Formula & Space group & Case & Method & HSE06 exfoliation energy without dispersion correction [meV/Å^2] \\
\hline
rhombohedral SbSiTe3 & R-3 & scheme: MBD-FI, parts: layers & HSE06 without dispersion (on r2SCAN+rVV10's structures) & 0.2 \\
Ca$_{5}$O$_{4}$(OH)$_{2}$ & #164 & scheme: MBD-FI, parts: layers & HSE06 without dispersion (on r2SCAN+rVV10's structures) & 2.2 \\
Sb2OSe2 & C2/m & scheme: MBD-FI, parts: layers & HSE06 without dispersion (on r2SCAN+rVV10's structures) & 3.9 \\